DFT results

| compound | symmetry | system | method | remark | ¹¹⁵In hyperfine A-tensor eigenvalue with the smallest absolute value [MHz] | indium-115 hyperfine tensor eigenvalue with the second-largest absolute value [MHz] | principal ¹¹⁵In hyperfine coupling constant of largest magnitude [MHz] |
|---|---|---|---|---|---|---|---|
| InGaZnO4 | P2/m | W on In's site, Ga and Zn ordered in rows, charge +2, spin 1/2, on the In site with 6 O at a mean 2.19 Å, about Ci symmetry, nucleus: In with 6 O at 2.13 to 2.30 Å, 3.34 Å from the atom with the most spin, mean of 2 alike | DFT-HSE06 | sensitive to the k-mesh; the isotropic part lacks core polarization | 39.0 | 39.3 | 41.1 |
| bixbyite In2O3 | - | C dopant on an O site complexed with a Ga dopant on an In site, charge +3, spin 1/2, on the In site with 6 O at a mean 2.19 Å, about C1 symmetry, nucleus: In with 5 O at 2.08 to 2.19 Å, 4.11 Å from the atom with the most spin | DFT-HSE06 | probably depends on the cell's size; the isotropic part lacks core polarization | 600 | 601 | 630 |